DFT results

tetragonal YCoCuGe₂ (I-4m2, No. 119)
functional: r²SCAN
lightness in the CIE L*a*b* color space: 74
a* value: 5
CIELAB b*: 3
chroma (C*_ab): 6

orthorhombic CaAuSi (Imm2, No. 44)
functional: r²SCAN
Ca 3d contribution to N(E_F) in states per eV per Ca atom: 0.32
Au 5d contribution to N(E_F) in states per eV per Au atom: 0.041
Si 3p contribution to N(E_F) in states per eV per Si atom: 0.17